{"compound": "a free-standing (001) film of 3 cation layers cut from polar orthorhombic (Pca21) ZrO2", "system": "polar axis c, bare", "method": "PBEsol on r2SCAN+rVV10 geometries", "remark": "not checked against measurements", "ΔE_bulk of the parent phase relative to the m-phase (P21/c) [meV per cation]": 52.3}
{"compound": "free-standing (111) slab of cubic (Fm-3m) HfO2 with 5 cation layers", "system": "with 2 × (O replaced by NH) on each face per 44 Å² cell", "method": "one-shot HSE06 on r2SCAN+rVV10 orbitals and geometries", "remark": "not checked against measurements", "ΔE_bulk of the parent phase relative to the m-phase (P21/c) [meV per cation]": 238.1}
{"compound": "unsupported (101) nanosheet comprising 8 cationic layers of orthorhombic Pca21-Hf0.5Zr0.5O2", "system": "polar axis c, Hf and Zr in alternate planes, with 1 HCl taken up on each face per 37 Å² cell", "method": "r2SCAN+rVV10", "remark": "not checked against measurements", "ΔE_bulk of the parent phase relative to the m-phase (P21/c) [meV per cation]": 38.7}